{"formula": "AlAs3Ga2In3N3", "sg": "Cm", "xc": "SCAN", "remark": "doubtful: it includes the strain energy of another functional's geometry", "energy of mixing from Ga5AlN3As3 and In5AlN3As3 in the P31m structure [meV/atom]": -89.94}